Simulation summary

Task: estimate the r²SCAN result for Sc2Ni2Sn [P4/mbm].
Answer: real part ε1 of the complex permittivity for 633 nm light -1.1 and imaginary dielectric function ε2(633 nm) 21

Task: estimate the r²SCAN result for Sc2RhSi3 [Cm].
Answer: real part ε1 of the complex permittivity for 633 nm light -1.0 and imaginary dielectric function ε2(633 nm) 21

Q: What does r²SCAN give for HfVSi [P4/nmm]?
A: The real part ε1 of the complex permittivity for 633 nm light is 0.58 and the imaginary dielectric function ε2(633 nm) is 24.

Q: What does r²SCAN give for Ag2 Mg3 Rh1 [P4/mmm, No. 123]?
A: The real part ε1 of the complex permittivity for 633 nm light is -15 and the imaginary dielectric function ε2(633 nm) is 11.

Task: estimate the r²SCAN result for Ga2 Ir1 La1 Pt1 [P4/nmm, No. 129].
Answer: real part ε1 of the complex permittivity for 633 nm light 0.28 and imaginary dielectric function ε2(633 nm) 21

Task: estimate the r²SCAN result for rock-salt HfN [Fm-3m].
Answer: real part ε1 of the complex permittivity for 633 nm light -17 and imaginary dielectric function ε2(633 nm) 1.6

Q: What does r²SCAN give for As3 Li5 Sn1 [C2/c, No. 15]?
A: The real part ε1 of the complex permittivity for 633 nm light is 6.4 and the imaginary dielectric function ε2(633 nm) is 6.2.

Q: What does r²SCAN give for Ge1 Pt3 [Imma, No. 74]?
A: The real part ε1 of the complex permittivity for 633 nm light is 8.8 and the imaginary dielectric function ε2(633 nm) is 37.

Q: What does r²SCAN give for Al1 Ge3 Sr2 [Fmmm, No. 69]?
A: The real part ε1 of the complex permittivity for 633 nm light is 0.73 and the imaginary dielectric function ε2(633 nm) is 11.

Task: estimate the r2SCAN+rVV10 result for Ca3Ru [Cmcm].
Answer: real part ε1 of the complex permittivity for 633 nm light -6.5 and imaginary dielectric function ε2(633 nm) 15

Task: estimate the r²SCAN result for Cu1 Zn4 [Cm, No. 8].
Answer: real part ε1 of the complex permittivity for 633 nm light -17 and imaginary dielectric function ε2(633 nm) 20

Task: estimate the r²SCAN result for SrAgGe [Imm2].
Answer: real part ε1 of the complex permittivity for 633 nm light 17 and imaginary dielectric function ε2(633 nm) 17

Q: What does r2SCAN+rVV10 give for TiAs2Te6 [C2/m]?
A: The real part ε1 of the complex permittivity for 633 nm light is 5.8 and the imaginary dielectric function ε2(633 nm) is 14.

Q: What does r²SCAN give for Ga1 Pd2 Pt1 [P4/mmm, No. 123]?
A: The real part ε1 of the complex permittivity for 633 nm light is -2.6 and the imaginary dielectric function ε2(633 nm) is 36.

Q: What does r²SCAN give for Pt2 Y1 Zn5 [Immm, No. 71]?
A: The real part ε1 of the complex permittivity for 633 nm light is -16 and the imaginary dielectric function ε2(633 nm) is 17.

Q: What does r²SCAN give for Au6 Mg1 Y1 [C2/m, No. 12]?
A: The real part ε1 of the complex permittivity for 633 nm light is -14 and the imaginary dielectric function ε2(633 nm) is 12.

Task: estimate the r²SCAN result for Ga6 Pd1 Y1 [P4/mmm, No. 123].
Answer: real part ε1 of the complex permittivity for 633 nm light -2.3 and imaginary dielectric function ε2(633 nm) 27

Task: estimate the r²SCAN result for P1 Pt1 Rh1 [F-43m, No. 216].
Answer: real part ε1 of the complex permittivity for 633 nm light 2.5 and imaginary dielectric function ε2(633 nm) 19

Task: estimate the r²SCAN result for Mo4 Nb3 W4 [C2/m, No. 12].
Answer: real part ε1 of the complex permittivity for 633 nm light -3.0 and imaginary dielectric function ε2(633 nm) 26

Q: What does r²SCAN give for Co1 Pt1 Zn2 [Fm-3m, No. 225]?
A: The real part ε1 of the complex permittivity for 633 nm light is -14 and the imaginary dielectric function ε2(633 nm) is 17.

Task: estimate the r2SCAN+rVV10 result for La3GeTe2 [Immm].
Answer: real part ε1 of the complex permittivity for 633 nm light 6.3 and imaginary dielectric function ε2(633 nm) 7.1

Task: estimate the r2SCAN+rVV10 result for LaAcTh2As4 [P2/m].
Answer: real part ε1 of the complex permittivity for 633 nm light 9.1 and imaginary dielectric function ε2(633 nm) 3.7

Task: estimate the r2SCAN+rVV10 result for Se1 Si3 Te3 Y8 [R-3m, No. 166].
Answer: real part ε1 of the complex permittivity for 633 nm light 4.3 and imaginary dielectric function ε2(633 nm) 12

Q: What does r²SCAN give for Y3Ir2 [R-3]?
A: The real part ε1 of the complex permittivity for 633 nm light is 3.7 and the imaginary dielectric function ε2(633 nm) is 24.

Q: What does r²SCAN give for Ag4 Al3 Ca2 Ga1 [P-4m2, No. 115]?
A: The real part ε1 of the complex permittivity for 633 nm light is -18 and the imaginary dielectric function ε2(633 nm) is 13.

Task: estimate the r²SCAN result for Gd7 Pd3 [P6_3mc, No. 186].
Answer: real part ε1 of the complex permittivity for 633 nm light -4.5 and imaginary dielectric function ε2(633 nm) 15

Q: What does r²SCAN give for Fe1 Nb2 Pd1 [P4/mmm, No. 123]?
A: The real part ε1 of the complex permittivity for 633 nm light is -4.6 and the imaginary dielectric function ε2(633 nm) is 22.

Task: estimate the r²SCAN result for TaAl28 [I-43m].
Answer: real part ε1 of the complex permittivity for 633 nm light -52 and imaginary dielectric function ε2(633 nm) 33

Task: estimate the r²SCAN result for Nb3 P1 Te3 [P6_3/m, No. 176].
Answer: real part ε1 of the complex permittivity for 633 nm light 6.0 and imaginary dielectric function ε2(633 nm) 13

Task: estimate the r²SCAN result for Ru4 Zn1 Zr3 [P4/mmm, No. 123].
Answer: real part ε1 of the complex permittivity for 633 nm light 7.6 and imaginary dielectric function ε2(633 nm) 23

Q: What does r²SCAN give for Ca2 Sn1 Zn3 [Fmmm, No. 69]?
A: The real part ε1 of the complex permittivity for 633 nm light is -6.8 and the imaginary dielectric function ε2(633 nm) is 21.

Task: estimate the r²SCAN result for Ti2NiSi2 [C2/m].
Answer: real part ε1 of the complex permittivity for 633 nm light 2.3 and imaginary dielectric function ε2(633 nm) 19